Computed values

| Compound | Symmetry | Case | Functional | Remark | Result | experiment |
|---|---|---|---|---|---|---|
| lanthanum tungsten oxide (La2WO6) | Pmn21, #31 | (100) surface, 11.0-Å-thick slab | HISS+SOC | - | ionization potential 8.61 eV | - |
| calcium tin telluride (CaSn2Te3) | P-3m1, #164 | (11-20) surface, 11.1-Å-thick slab | DFT (PBEsol) | - | ionization potential 4.13 eV | - |
| Pb3MgS3Se | Cm, #8 | (010) surface, 8.2-Å-thick slab | HISS | - | ionization potential 5.41 eV | - |
| zinc lead fluoride (ZnPbF6) | R-3, #148 | - | DFT (r2SCAN) | - | lattice constant a 5.172 Å; lattice constant c 14.32 Å | a = 5.21, c = 14.15 Å (LiSbF6 type, 298 K) |
| Sc5Ru4In intermetallic | P4/mmm, #123 | - | DFT (r2SCAN) | - | energy of formation -0.63 eV per atom | - |
| TaSrNO2 | I4cm, #108 | - | DFT (r2SCAN) | - | hole mass (harmonic mean over directions) 0.501 m_e; shear modulus (Hill average) 102.1 GPa; Young's modulus (Hill average) 247.8 GPa; elastic constant C11 310.5 GPa; elastic constant C12 90.06 GPa; elastic constant C13 92.39 GPa | - |
| RbKNa2Se2 | P4mm | - | optB88-vdW | - | mean electron mass 0.24 electron masses | - |
| indium gallium antimonide (In3Ga2Sb5) | I-4m2, #119 | (100) surface, 4.5-Å-thick slab | DFT (LDA) | doubtful: it includes the strain energy of another functional's geometry | surface energy 0.47 J/m² | - |
| hafnium niobium carbide (Hf2NbC3) | I4/mmm, #139 | - | DFT (PBEsol) | - | density of states within about 0.4 eV of the Fermi level 0.241 states/eV per atom | - |
| Hf5In3 intermetallic | P4/mmm, #123 | (110) surface, 6.5-Å-thick slab | DFT (r2SCAN) | - | work function 3.98 eV | - |
| HgCu2GeSTe3 | Cm, #8 | - | DFT (r2SCAN) | - | lattice constant a 8.501 Å; lattice constant b 8.543 Å; lattice constant c 7.133 Å; density 6.432 g/cm³; mean distance to the nearest neighbour 2.450 Å; β of the conventional cell 125.7 ° | - |
| HfTa5C6 | P4/mmm | neutral C vacancy (site 2 of 4), 48-atom cell, from the pure elements | PET-MAD-S 1.6 (machine-learned potential) | - | defect formation energy 0.87 eV | - |
| Fe3Co2Pd intermetallic | P4/mmm, #123 | - | hybrid DFT (HSE06) | - | net moment 2.29 μB per atom | - |
| YMn2B2 | I4/mmm | (100) surface, 6.9 Å film | DFT (PBEsol) | - | net moment 0.72 μB per atom | - |
| Cd2MgSSe2 | Imm2, #44 | (010) surface, 12.6-Å-thick slab | hybrid DFT (HSE06) | - | calculated smallest direct gap 2.587 eV | - |
| Mn2CoAl intermetallic | F-43m, #216 | Cd_Al center, on 1 of 8 sublattice sites | DFT (r2SCAN) | doubtful: the run may have ended in a false, metastable or unconverged electronic or spin state | net spin moment of the cell 63 μB; largest spin moment on one atom 3.665 μB | - |
| calcium zinc phosphide (CaZn2P2) | P-3m1, #164 | (10-11) surface, 12.3-Å-thick slab | HSE06@PBE | - | calculated smallest direct gap 1.845 eV | - |
| ScO | R-3m | (10-10) surface, 9.5 Å film | DFT (PBEsol) | - | surface energy 1.28 J/m² | - |
| Ta2MoZn2 intermetallic | P4/mbm, #127 | - | SG4 | - | volume 15.5 Å³ per atom | - |
| Ir3Co intermetallic | I4/mmm, #139 | - | hybrid DFT (HSE06) | - | net moment 0.68 μB per atom | - |
| FeBi2 | I4/mcm | - | DFT (PBEsol) | - | lowest optical phonon at the zone centre (negative if imaginary) -35.13 cm⁻¹ | - |
| FrLuO2 | P63/mmc | neutral Fr vacancy, 32-atom cell | DFT (r2SCAN) | doubtful: the cell's symmetry or starting geometry may have kept it from a lower structure | mean outward shift of the defect site's first shell of neighbours 0.086 Å; largest shift of a host atom 0.091 Å | - |
| Ru4RhAl5 intermetallic | P4/mmm, #123 | - | PET-OMAD-S (machine-learned potential) | - | elastic constant C44 119.7 GPa; Poisson's ratio (Hill average) 0.283; longitudinal speed of sound in a polycrystal 6.452 km/s; transverse speed of sound in a polycrystal 3.552 km/s; elastic Debye temperature 499.5 K | - |
| MgY6Ru5 intermetallic | C2/m, #12 | Ag_Ru center (site 3 of 3), on 1 of 10 sublattice sites | DFT (r2SCAN) | - | density of states within about 0.4 eV of the Fermi level 0.514 states/eV per atom | - |
| SC16 GaAs | Pa-3 | - | r²SCANh | - | calculated widest gap near the Fermi level 0.277 eV; calculated gap between filled and empty levels 0.277 eV | GaAs (sphalerite, F-43m): band gap = 1.42 eV (298 K) |
| Rh2Ni intermetallic | Pmmn, #59 | - | DFT (r2SCAN) | - | density of states within about 0.2 eV of the Fermi level 1.128 states/eV per atom; spin polarisation near the Fermi level -11.42 %; largest spin moment on one atom 0.896 μB | - |
| Mg7AlPt4 intermetallic | C2/m, #12 | small pair separation | DFT (r2SCAN) | - | density of states within about 0.4 eV of the Fermi level 0.310 states/eV per atom | - |
| rubidium gold copper telluride (Rb2AuCuTe2) | C2/m, #12 | (100) surface, 8.0-Å-thick slab | hybrid DFT (HSE06) | - | calculated smallest direct gap 2.325 eV | - |
| Ti2WAgAl8 intermetallic | P4mm, #99 | Ge_Al center (next to 8 Al and 4 W), on 1 of 16 sublattice sites | MS0 | doubtful: it includes the strain energy of another functional's geometry | substitution energy 0.64 eV | - |
| YTaN2O | Pmc21 | - | DFT (r2SCAN) | - | mean electron mass 0.61 electron masses | - |
| CaAuGa intermetallic | C2/m, #12 | (001) surface, 10.7-Å-thick slab | PET-MAD-S 1.6 (machine-learned potential) | - | surface energy 0.65 J/m² | - |
| Al6N4AsP | Cm | - | DFT (PBEsol) | - | energy of formation -1.04 eV per atom | - |